Calculated properties

PBEsol run on ordered Mg0.2Zn0.8O in No. 8, +1% biaxial strain in the (100) plane finished: energy relative to the unstrained cell = 1.270 meV/atom, mean in-plane stress, positive in tension = 1.852 GPa
PBE run on Bi1 Cs4 F12 Ta1 in No. 164, -2% uniaxial strain along [1-100] finished: energy relative to the unstrained cell = 0.789 meV/atom, uniaxial stress, positive in tension = -0.390 GPa
PBE run on Sr2WO5 in Pnma, +1% biaxial strain in the (001) plane finished: energy relative to the unstrained cell = 1.100 meV/atom, mean in-plane stress, positive in tension = 1.383 GPa
PBE+D4 run on Al2PAs in R3m, +0.75% uniaxial strain along [11-20] finished: energy relative to the unstrained cell = 0.440 meV/atom, uniaxial stress, positive in tension = 0.879 GPa